Calculated properties

rev-vdW-DF2 on r2SCAN+rVV10 geometries run on hydrogenated amorphous silicon carbide (a-SiC:H, 42 at.% H, Si40C44H60 cell), reaction Si-Si + NH3 → Si-NH2 + H-Si of one molecule with one Si-Si bond, single representative site, bond length 2.33 Å, nearest neighbors 1 H, 1 C and 2 Si for the attacked Si and 3 C and 1 Si for the leaving Si, whose other bonds lie at 99°, 103° and 114° to the breaking bond (remark: the same calculation in r2SCAN+rVV10 missed its lab check on reaction energies; the glass is a bond-switching model; other bonds change too) finished: reaction energy (from the free gas and the empty glass, negative if favourable) = 1.60 eV
HSE06 ΔSCF on r2SCAN+rVV10 geometries run on adsorbate-free Si(100) with buckled Si-Si dimers in a p(2×2) arrangement, C atom (bonded to 3 H and C; one of 2 alike) of intact adsorbed HNEt2, at a coverage of 0.85/nm² (remark: not checked against measurements) finished: core-level C 1s binding-energy shift (relative to C bonded to 3 H and C in gaseous HNEt2) = 0.09 eV
RPBE on r2SCAN geometries run on TaN (P-6m2), Al migration by the vacancy mechanism, on Ta's site, paired with a vacancy of Ta (remark: not checked against measurements; a structure wasn't relaxed in its final electronic state) finished: solute-vacancy binding energy (positive if they attract) = 0.53 eV
HSE06 hybrid DFT run on V_O near the a-HfO2/a-Al2O3 interface, 3-coordinated site (all Al) in amorphous Al2O3, 5.1 Å away from interface 2 (remark: one site in one model; not converged with the cell's size; a lower structure may be missing; this method missed its lab check; includes rebonding) finished: mass-weighted displacement ΔQ between the charge states (+2/0) = 13.3 amu^½ Å
B3LYP-D4/C-PCM run on transition state of the first step in aqueous-phase Si-N cleavage of the SiBN model compound Si(NH2)3-NHBH2 by F⁻, 3 further explicit waters, etchant at 1 mol/L, associative path; at this point: Si-F forms finished: Si-N distance (bond to the leaving group) = 1.781 Å, magnitude of the imaginary frequency = 126 cm-1, Si-F distance (forming bond) = 2.457 Å, angle between the forming bond and the bond to the leaving group = 178 degrees
DFT-LDA run on sphalerite-type GaN with Lu occupying 8.33% of the cation sublattice, fully relaxed, single Ga44Lu4N48 SQS (remark: not checked against measurements) finished: lattice constant a = 4.505 Å
HSE06-D3//r2SCAN+rVV10 run on AlI3 adsorbed on the α-cristobalite SiO2 (101) surface (4.9 single silanols nm⁻²), coverage 0.61 × 10¹⁴ cm⁻², molecular state (remark: the same calculation in r2SCAN+rVV10 missed its lab check; counts from the monomer, though the vapour can be largely dimers) finished: adsorption energy (negative if bound) = -1.90 eV
r2SCAN+rVV10 run on HfO2:Ca (3.12 cat%) in the monoclinic P21/c phase with compensating V_O on 1.56% of sites, -2% biaxial strain relative to the polar phase's (111) plane, lowest-energy orientation for this phase, one Hf31CaO63 SQS cell (remark: the monoclinic phase is strongly distorted) finished: effective coordination number of Ca = 5.7, mean bond length of Ca = 2.254 Å, effective coordination number of Hf = 6.3, mean bond length of Hf = 2.108 Å, effective coordination number of O = 3.3, mean bond length of O = 2.113 Å
r2SCAN meta-GGA run on amorphous phase of In-Ga-Zn-O with 1:3:2 cation stoichiometry, O atom (bonded to 3 Ga and 1 Zn; 3.21 Å from the defect) at interstitial H (charge +1; as a hydroxyl; nearest metals Zn at 2.4 Å, Zn at 2.5 Å, In at 2.6 Å, Ga at 2.6 Å and In at 2.7 Å) (remark: such values missed their lab check; a learned potential made the glass) finished: quadrupole coupling C_Q of ¹⁷O = 2.02 MHz, field-gradient asymmetry η = 0.89
HSE06 on r2SCAN geometries run on amorphous In-Zn oxide (In:Zn = 1:3), O atom (bonded to 1 In and 3 Zn; to 2 In and 2 Zn without the defect; 2.48 Å from the defect) at interstitial H (charge -1; as a hydroxyl; nearest metals Zn at 2.4 Å, Zn at 2.5 Å, Zn at 2.6 Å, Zn at 2.6 Å and Zn at 2.7 Å) (remark: such values missed their lab check; a learned potential made the glass; it may ionize in a larger cell; metals trap two of the electrons, and in HSE06 such forms are almost never as stable as charge +1) finished: quadrupole coupling C_Q of ¹⁷O = 1.95 MHz
r2SCAN+rVV10 run on pristine Ru(0001) surface, reaction N2H4 → NHNH2* + H* (dissociative adsorption), lateral cell area of 1.01 nm² finished: H-N distance at the transition state (a bond that the reaction breaks) = 1.51 Å, lower bound on the transition state's imaginary frequency = 1272 cm-1
optB88-vdW//r2SCAN+rVV10 run on OH-covered Cu2O(100) (5.6 bridging OH per nm²), a model for native Cu oxide, reaction OH* + BuSH → SBu* + H2O (BuSH = butanethiol), slab cell with a surface area of 1.43 nm² (remark: not checked against measurements; the gaseous product is hardly bound there) finished: reaction energy (from the separated reactants to the adsorbed products) = -0.69 eV
LAK on r2SCAN geometries run on amorphous InGaZnO4 generated with a cooling rate of 270 K/ps, O atom (bonded to 3 In and 1 Ga at 1.93 to 2.31 Å), quenched structure 8, no defects (remark: such values missed their lab check; a learned potential made the glass) finished: quadrupole coupling C_Q of ¹⁷O = -2.55 MHz
LAK on r2SCAN geometries run on gallium zinc oxide (amorphous, 1 Ga per 5 Zn), O atom (neighbours Ga at 1.85 Å (which has 3 O), Zn at 2.01 Å (4 O), Zn at 2.06 Å (4 O), Zn at 2.08 Å (4 O); 2.84 Å from the defect) at an O vacancy (charge +1; the missing O was bonded to 2 Ga and 1 Zn; nearest metals Ga at 1.6 Å, Ga at 1.9 Å, Zn at 2.2 Å, Zn at 3.0 Å and Zn at 3.4 Å) (remark: not checked against measurements; a learned potential made the glass; the structure isn't a minimum in HSE06; this form is never the stable one in HSE06) finished: isotropic ¹⁷O hyperfine coupling = -30.2 MHz, principal ¹⁷O hyperfine value (smallest in size) = -20.5 MHz, principal ¹⁷O hyperfine value (middle in size) = -20.6 MHz, principal ¹⁷O hyperfine value (largest in size) = -49.5 MHz
rev-vdW-DF2 run on atomic H adsorbed on Ni/Si-terminated NiSi(111) precovered with 2.6 H per nm², lateral cell area: 1.54 nm² (remark: this method missed its lab check on clean surfaces; the layer rearranges into a higher form than its reference, and a lower one may exist) finished: formation energy (against H2(g)) = -0.22 eV
r2SCAN+rVV10 run on clean germanium (100) surface with p(2×2) ordering of buckled dimers, reaction SiHCl3 → SiHCl2* + Cl*, slab cell with a surface area of 1.28 nm² finished: Si-Ge distance at the transition state (a bond that the reaction forms) = 3.04 Å, Cl-Ge distance at the transition state (a bond that the reaction forms) = 2.67 Å, Si-Cl distance at the transition state (a bond that the reaction breaks) = 2.13 Å, lower bound on the transition state's imaginary frequency = 120 cm-1, zero-point correction to the transition-state energy (relative to the separated reactants) = 0.01 eV
optB88-vdW//rev-vdW-DF2 run on surface reaction RhH(PF3)3_ads → RhH(PF3)2_ads + PF3_ads at the Al/Rh-terminated (110) surface of RhAl (remark: the same calculation in rev-vdW-DF2 missed its lab check) finished: activation barrier from the adsorbed reactant = 0.71 eV
harmonic transition-state theory on RPBE//rev-vdW-DF2 run on loss of one H atom from adsorbed CH3C(O)O to the Co(0001) surface, leaving CH2C(O)O* and H* finished: log10 of the forward rate constant in s⁻¹ (200 °C) = -5.0, log10 of the forward rate constant in s⁻¹ (300 °C) = -2.1, log10 of the forward rate constant in s⁻¹ (400 °C) = 0.0, log10 of the backward rate constant in s⁻¹ (300 °C, per site at unit coverages) = 7.4
LC-ωPBE-D3(BJ)/SMD//B3LYP-D4 with no outer waters run on aqueous equilibrium [Si(C6H4O2)(OH)3]⁻ + C6H6O2 ⇌ [Si(C6H4O2)2(OH)]⁻ + 2 H2O, ligand, in any protonation state: catecholate (remark: not checked against measurements, and ωB97M-V/SMD's mean absolute error on binding constants is 8.1 log units) finished: log10 of the equilibrium constant at 25 °C = 5.4
r2SCAN + T-matrix and Boltzmann transport run on zinc-blende Ge0.5Si0.5, point defect W_Si, chemically ordered model, uncharged defects at 1E20/cm³, 2 unpaired e⁻ per defect (remark: this method missed its lab check; leaves out scattering by the defect's spin or reorientation; the real, disordered material conducts heat much less well) finished: mean phonon-defect scattering rate (0.5 THz) = 0.063 ns⁻¹, mean phonon-defect scattering rate (1 THz) = 1.4 ns⁻¹, mean phonon-defect scattering rate (1.5 THz) = 17 ns⁻¹, mean phonon-defect scattering rate (2 THz) = 270 ns⁻¹, mean phonon-defect scattering rate (3 THz) = 110 ns⁻¹, mean phonon-defect scattering rate (4 THz) = 74 ns⁻¹
r2SCAN ΔSCF on r2SCAN+rVV10 geometries run on bare Cu(111), N atom (in C2H6N; bonded to 2 C, and to 2 Cu of the surface) of the adsorbed product of the step SiMe3* → SiMe2* + Me* (earlier: SiMe3(NMe2) dissociates at its bond to NMe2), coverage 1.14 per nm² (remark: its lab check passed, but had no case like this; the product may have lower forms) finished: core-level N 1s binding energy (from the Fermi level, calibrated to one measured line) = 397.67 eV
ωB97M-V//ωB97X-D3(BJ) run on dissociative electron attachment to gas-phase CF3CF=CHF giving H⁻ + CF3CFCF, parent molecule: (Z)-1,2,3,3,3-pentafluoropropene (remark: not checked against measurements) finished: thermochemical threshold energy at 0 K = 4.22 eV
HISS run on one added water molecule (whole or as two hydroxyls) in amorphous In-Zn oxide (In:Zn = 1:1), mean over sites beside voids, Fermi level at the conduction band minimum, against water vapour (remark: a learned potential made the glass; not checked against measurements, and a related check on crystals missed; without dispersion) finished: formation energy (charge 0, as two hydroxyls) = -1.10 eV, formation energy (charge 0, as a whole molecule) = -0.35 eV
CCSD(T)//ωB97X-D3(BJ) run on dissociative electron ionisation of an isolated WOF4 molecule giving neutral WF4, O⁺ and 2 outgoing electrons (remark: not checked against measurements) finished: thermochemical threshold energy at 0 K = 20.63 eV